## amorphous SiO<sub>2</sub> with 4.1 OH groups/nm², O atom (in ClHHfO; bonded to H and Hf) of the adsorbed product of the step (O)2HfCl2* + H2O → (O)2HfCl(OH)* + HCl (earlier: HfCl4 binds at O-H and loses Cl as HCl, then the grafted group loses Cl as HCl to another O-H), adsorbed at a surface density of 0.69 × 10¹⁴ per cm²
PBEsol ΔSCF on r²SCAN+rVV10 geometries results
remark: its lab check passed, but had no case like this; one small patch, and a learned potential made the glass; the surface is metastable, as it has a lower form; the product may have lower forms
O 1s binding energy (referenced to the vacuum level of the adsorbate-free surface, calibrated to one measured line): 537.94 eV
O 1s chemical shift referenced to the substrate's own O 1s line: -0.22 eV

## Co at the coincidence-site interface joining Ru(0001) to TiN(001), one solute per 1.01 nm² of interface, lattice-matched at 16:11 surface cells with a 4.3° twist, mismatch strain of 3.1% and -0.2% taken up by TiN
RPBE results
remark: the same calculation in r2SCAN missed its lab check; an idealized interface, with no sites tried inside the TiN
effect of solute on work of separation, per solute atom, Rice-Wang (positive = cohesion-enhancing, negative = embrittling), Ru-side fracture surface carrying the solute: 0.61 eV

## C<sub>2</sub>H<sub>2</sub> adsorbed on CoAl(110) exposing both Al and Co atoms
rev-vdW-DF2 results
change in zero-point energy upon adsorption: 0.08 eV
Bader charge on the adsorbate (net): -1.30 e
adsorption-induced work function change at a coverage of one adsorbate per 0.91 nm²: -0.41 eV
highest unscaled harmonic adsorbate frequency ω<sub>max</sub>: 2996 cm⁻¹

## first-formed intermediate in the aqueous reaction of OH⁻ with the SiGe model cluster Ge(GeH<sub>3</sub>)(SiH<sub>3</sub>)(OH)-SiH<sub>3</sub> that breaks the germanium–silicon bond, 3 further explicit waters, etchant at 1 mol/L, associative path; at this point: adduct
ωB97M-V/SMD//B3LYP-D4 results
WBI of the Ge–Si bond to the leaving group: 0.96
IAO atomic charge at the Ge centre: 0.38 e
q<sub>IAO</sub>(leaving Si): 0.41 e